Computed values

Formula  Symmetry  System  Functional  Result
Ru2CoPtSi8  P4mm  -  MACE-MPA-0 (machine-learned potential)  shear modulus (Hill average) 32.26 GPa; Young's modulus (Hill average) 90.87 GPa; elastic constant C11 185.9 GPa; elastic constant C12 140.3 GPa; elastic constant C13 162.0 GPa; elastic constant C33 216.2 GPa
CsRbPtI6  F-43m  -1.6% biaxial strain in the (111) plane  CHGNet 0.3.0 (machine-learned potential)  volume 42.5 Å³ per atom